{"compound": "titanium silicide (TiSi2)", "space_group": "Fddd", "system": "Cl randomly substituted for Si, 2.9 per 100 lattice sites, or 4% of the Si sites", "method": "GGA-PBEsol", "minimum Cl–Cl nearest-neighbor distance [Å]": 2.76, "d_min(Cl–Ti) [Å]": 2.44, "d_min(Cl–Si) [Å]": 2.49, "minimum Ti–Ti nearest-neighbor distance [Å]": 3.05, "d_min(Ti–Si) [Å]": 2.47, "minimum Si–Si nearest-neighbor distance [Å]": 2.37}